First-principles data

## Pd₂HgAl (P4/mmm, No. 123)
r²SCAN results
formation energy: -0.61 eV/atom

## Cu7HgW8O32 (C2)
r2SCAN+U results
formation energy: -1.71 eV/atom